DFT results

Crystal; Case; Theory; Remark; Result
m-Hf0.5Zr0.5O2 (111) slab in vacuum (P21/c, 5 cation layers); Hf and Zr in alternate planes, with 1 × (3 O replaced by 2 N) on each face per 49 Å² cell; one-shot HSE06 on r²SCAN+rVV10 orbitals and geometries; "not checked against measurements; the k-mesh can miss a band edge"; "χ (from bulk CBM, face with higher E_vac) 1.88 eV; Eea relative to the bulk conduction-band edge (face with the lower vacuum energy) 1.80 eV"
a free-standing (001) film of 12 cation layers cut from polar orthorhombic (Pca21) HfO2; polar axis c, with 1 × (OH⁻ added on the positive face and H⁺ added on the negative face) per 26 Å² cell; r²SCAN+rVV10; "not checked against measurements; sensitive to the arrangement of H; the k-mesh can miss a band edge"; "E_vac − E_CBM(bulk) at the positive polar face 2.14 eV; E_vac − E_CBM(bulk) at the negative polar face 1.49 eV"
a free-standing (-111) film of 5 cation layers cut from monoclinic (P21/c) ZrO2; with 5 H2O taken up on each face per 44 Å² cell; one-shot HSE06 on r²SCAN+rVV10 orbitals and geometries; "not checked against measurements; some molecules are loosely bound and turn easily; sensitive to the arrangement of H; the k-mesh can miss a band edge"; electron affinity E_vac − EC (bulk EC, avg. of both faces) 1.18 eV